Simulation summary

DD-RSH-CAM predicts that B4P3N [Imm2] has a computed minimum direct energy gap of 1.245 eV.
PBEsol gives Al4CO4 [Cmc21] a computed minimum direct energy gap of 3.897 eV.
DD-r2SCANH gives Mg2Cd3S5 [R3m] (at 1 GPa) a computed minimum direct energy gap of 3.466 eV.
B3LYP gives CaInAlS4 [Cmcm] a computed minimum direct energy gap of 2.920 eV.
PBEsol predicts that KAsF4 [C2] has a computed minimum direct energy gap of 4.837 eV.
HISS gives NaAlSe2 [C2/c] a computed minimum direct energy gap of 4.069 eV.
HSEsol gives MgCdZnS3 [P3m1] (-3.6% biaxial strain in the (0001) plane) a computed minimum direct energy gap of 2.621 eV.
r2SCAN+D3(BJ) predicts that GaPSe4 [P-42c] has a computed minimum direct energy gap of 1.917 eV.
HSE06 predicts that Hg2Be3S2Te3 [Imm2] has a computed minimum direct energy gap of 0.831 eV.
BLYP predicts that CaSc2ZrO6 [R-3] has a computed minimum direct energy gap of 4.308 eV.
DD-r2SCANH predicts that KB2NbO6 [R-3] has a computed minimum direct energy gap of 5.832 eV.
HSE06 predicts that SrPbHf2O6 [Imm2] (+2% uniaxial strain along [001]) has a computed minimum direct energy gap of 4.796 eV.